First-principles data

crystal, system, method, remark, result
InSb (F-43m) with Cd on 6.25% of the In sites (9.0×10²⁰ cm⁻³), "periodic array of neutral dopants, at the undoped r2SCAN+rVV10 lattice, no spin-orbit coupling", TASK on r2SCAN geometries, the same calculation in HSE06 missed its lab check, theoretical doping-induced band gap change between the host-like band edges 0.031 eV
the product complex of the gas-phase ligand exchange ReF6 + Zn(C2H5)2 → Re(C2H5)F5 + Zn(C2H5)F, doublet, r2SCAN-D4//ωB97X-D3(BJ), not checked against measurements; strong spin-orbit coupling is left out, ΔH(298 K) relative to separated reactants -129.2 kJ/mol
monoclinic zirconia, "Si_Zr-Ti_Zr associate, charge -1, spin 1/2, about C1 symmetry, nucleus: O with 1 Ti at 2.01 Å and 2 Zr at 2.08 to 2.12 Å, 2.01 Å from the atom with the most spin", r2SCAN on HSE06 geometries, in a test radical the isotropic part was over 25% off the all-electron value, isotropic ¹⁷O hyperfine constant A_iso 2.89 MHz; anisotropic part b of the ¹⁷O hyperfine interaction (A∥ = a_iso + 2b) -2.11 MHz
amorphous In-Ga mixed oxide with a molar In-to-Ga ratio of 1:2, "O atom (bonded to 2 In and 2 Ga at 1.93 to 2.32 Å) (the lower in coupling of 2 such), defect-free, quenched sample 4", r2SCAN with semicore states, such values missed their lab check; a learned potential made the glass, ¹⁷O quadrupolar coupling constant C_Q 1.99 MHz